When Ba2 Ca1 N4 W1 (Fddd) is calculated with r2SCAN, the mean on-site force constant Φ_ii of Ba is 79 N/m, the mean on-site force constant Φ_ii of Ca is 133 N/m, the mean on-site force constant Φ_ii of W is 813 N/m and the mean on-site force constant Φ_ii of N is 215 N/m.
When O7 Ta1 Y3 (P-1) is calculated with r2SCAN, the mean on-site force constant Φ_ii of Y is 225 N/m, the mean on-site force constant Φ_ii of Ta is 480 N/m and the mean on-site force constant Φ_ii of O is 199 N/m.